Computed values

When adsorbed C2H5 on the silicon-terminated (210) surface of TiSi (indexed with b < c < a) is calculated with rev-vdW-DF2, the net Bader charge of the adsorbate is -0.63 e, the adsorbate-induced work function change, one adsorbate per 0.97 nm² is -0.44 eV and the largest harmonic frequency of the adsorbed species is 3002 cm^-1. We ran transition-state theory on rev-vdW-DF2//r2SCAN+rVV10 on the reaction [C4H7O]* + RuCp2 → C5H5* + [C4H7O]Ru(C5H5)* (RuCp2 = bis(cyclopentadienyl)ruthenium) at a full inhibitor layer of butanal (bound by butanal → C4H7O* + ½ H2; 5.6 per nm²) on pristine (100) surface of TiN (1.78 nm² cell, gas at 10 Pa) (remark: not checked against measurements; from a constrained structure, not a true saddle; its electronic state is in doubt; with estimated vibrations) and found that its log k (base 10, k in s⁻¹) for the surface reaction from the adsorbed state at 250 °C is -42.2. We ran r2SCAN meta-GGA on the Σ35 (513)[11-2] symmetric tilt grain boundary in diamond-cubic Ge (remark: from thin grains and few k-points, so it can be tenths of an eV off) and found that its highest filled level measured from the bulk valence band maximum is -0.08 eV and its energy of the lowest empty state relative to the bulk conduction-band edge is 0.36 eV. When the reaction Ru(CO)3(tmm·H)* + H2 → RuH(CO)3* + tmm·H2 on O-Ru(CO)3(tmm·H)* on amorphous Ta2O5 (4.7 OH nm⁻²) formed by chemisorption of Ru(tmm)(CO)3 at a surface O-H site (1.27 nm² cell) is calculated with r2SCAN+rVV10 (remark: not checked against measurements; one patch of a glass that a learned potential made; the slab has a lower form), the energy barrier with respect to the adsorbed state is 1.40 eV, the transition-state level, with the zero of energy at the separated reactants is 1.10 eV, the energy of the adsorbed products relative to the separated reactants is -0.93 eV, the overall reaction energy, separated reactants to separated products is 0.33 eV and the by-product desorption energy is 1.25 eV. When an O atom (bonded to 3 In; 3.14 Å from the defect) at an O vacancy (charge 0; the missing O was bonded to 3 Ga; nearest metals Ga at 1.5 Å, Ga at 1.7 Å, Ga at 2.5 Å, In at 3.0 Å and Ga at 3.3 Å) in amorphous indium-gallium oxide (1:1 In:Ga) is calculated with LAK on r2SCAN geometries (remark: such values missed their lab check; a learned potential made the glass), the C_Q (e²qQ/h) of ¹⁷O is 3.82 MHz. We ran B3LYP-D4/C-PCM on the first intermediate in the aqueous cleavage of the Si-Si bond of SiH2(OH)-SiH(SiH3)2 (a cluster model of silicon) by HF (3 further explicit waters, etchant at 1 mol/L, associative path; at this point: adduct) and found that its Si–Si_LG distance (LG: leaving group) is 2.363 Å, its Si–F bond distance (new bond) is 1.818 Å and its angle θ between the newly formed bond and the bond to the leaving group (LG) is 89 degrees. We ran transition-state theory on ωB97M-V//PBE0-D3(BJ) on the gas-phase reaction SnCl4 + H2O → SnCl3(OH) + HCl (remark: not checked against measurements; the barrier from the reactants' complex may be much higher) and found that its log10 of the effective first-order rate constant in s⁻¹ for 100 Pa of coreactant at 200 °C is -3.6, its log10 of the effective first-order rate constant in s⁻¹ for 100 Pa of coreactant at 300 °C is -2.4 and its log10 of the effective first-order rate constant in s⁻¹ for 100 Pa of coreactant at 400 °C is -1.5. When the gas-phase reaction Al(dmap)Cl2 → Al(CH3)Cl2 + CH3N(CH3)CH2CHO (dmap: 1-dimethylamino-2-propoxide) is calculated with PBE0-D3(BJ) (remark: the same calculation in ωB97M-V missed its lab check on main-group barriers; the saddle lies below the separated products), the enthalpy of activation at 298 K for a single step is 279.9 kJ/mol and the ΔS‡(298 K, 1 bar), single step is -1 J/(mol K).